Simulation summary

1. Mg-Y-Cu compound Mg$_{3}$YCu$_{8}$ (space group P1, triclinic), neutral Cu vacancy (site 3 of 4), vs. pure elements, 36 atoms/cell: SevenNet-l3i5 (machine-learned potential) E$_{form}$ 1.1 eV
2. Ti-V-Fe compound Ti$_{2}$V$_{3}$Fe (space group R-3m, rhombohedral), neutral Ti vacancy, vs. pure elements, 24 atoms/cell: HSE06 (remark: doubtful: it includes the strain energy of another functional's geometry) E$_{form}$ 5.2 eV
3. SnSi$_{5}$C$_{3}$Ge$_{3}$ (space group Pmm2, orthorhombic), neutral Sn on the Si site (site 4 of 5), vs. pure elements, 48 atoms/cell: PBEsol E$_{form}$ 0.7 eV
4. ordered Ga$_{0.25}$Al$_{0.75}$N (space group P-4m2, tetragonal), neutral Al vacancy (site 1 of 2), vs. pure elements, 32 atoms/cell: r2SCAN E$_{form}$ 9.6 eV
5. Pd6Au2Ag (space group C2/m), neutral Ag vacancy, 36-atom cell, from the pure elements: r2SCAN E$_{form}$ 1.4 eV
6. Cu-In-Sn compound CuIn$_{2}$Sn$_{2}$ (space group C2/c, monoclinic), neutral native Sn interstitial, vs. pure elements, 30 atoms/cell: HSE06 (remark: doubtful: it includes the strain energy of another functional's geometry) E$_{form}$ 1.4 eV
7. platinum selenide (Pt$_{2}$Se$_{3}$) (space group C2/m, monoclinic), neutral native Se interstitial, supercell size: 30 atoms, chemical potential limit: Se-rich: rev-vdW-DF2 E$_{form}$ 2.4 eV
8. barium yttrium oxide (space group Fd-3m, cubic), neutral O vacancy, vs. pure elements, 28 atoms/cell: PBEsol E$_{form}$ 6.3 eV
9. Zr$_{2}$Ti$_{2}$GeSi (space group P4mm, tetragonal), neutral interstitial Ar, vs. pure elements, 24 atoms/cell: HSE06 (remark: doubtful: it includes the strain energy of another functional's geometry) E$_{form}$ 7.3 eV
10. NaAgF2 (space group P63/mmc), neutral Na-on-Ag antisite, 32-atom cell, from the pure elements: WC (remark: doubtful: it includes the strain energy of another functional's geometry) E$_{form}$ -3.5 eV
11. Y3IrAl3SnGe (space group P3), neutral C interstitial, 27-atom cell, from the pure elements: r2SCAN E$_{form}$ 1.4 eV
12. zinc cadmium telluride (Zn$_{2}$CdTe$_{3}$) (space group Cmc2$_{1}$, orthorhombic), neutral Zn vacancy, vs. pure elements, 36 atoms/cell: PET-OMat-S (machine-learned potential) E$_{form}$ 2.0 eV